HSE06 gives a SnMnTl$_{2}$Te$_{4}$(100) slab in I-42m (8.4 Å film) (remark: not the ground state) a computed band-gap energy of 1.42 eV. HSE06 gives Ni$_{2}$TiNa$_{2}$S$_{4}$ in C2/m a computed band-gap energy of 0.00 eV.